{"formula": "Ga2BiCl", "sg": "P-6m2", "xc": "revPBE", "remark": "doubtful: it includes the strain energy of another functional's geometry", "formation energy from the elements [eV/atom]": -0.21}
{"formula": "CdHg4Se5", "sg": "I-4m2", "xc": "MACE-MPA-0+D3(BJ) (machine-learned potential)", "formation energy from the elements [eV/atom]": -0.27}
{"formula": "Au2CoGaF7", "sg": "Imma", "xc": "PBE+U", "formation energy from the elements [eV/atom]": -1.84}
{"formula": "IrRhNiAl3", "sg": "P3m1", "xc": "DFT-PBE", "remark": "doubtful: it includes the strain energy of another functional's geometry", "formation energy from the elements [eV/atom]": -0.84}
{"formula": "FeCo2Pd", "sg": "Pmm2", "xc": "MACE-MPA-0 (machine-learned potential)", "formation energy from the elements [eV/atom]": 0.05}
{"formula": "Sr2HfPbO6", "sg": "P4/mmm", "xc": "DFT-PBE", "formation energy from the elements [eV/atom]": -2.48}
{"formula": "YPt3B", "sg": "R-3m", "xc": "PET-OMat-S (machine-learned potential)", "formation energy from the elements [eV/atom]": -0.77}
{"formula": "RuCoPdSi6", "sg": "I4mm", "xc": "AM05", "remark": "doubtful: it includes the strain energy of another functional's geometry", "formation energy from the elements [eV/atom]": -0.44}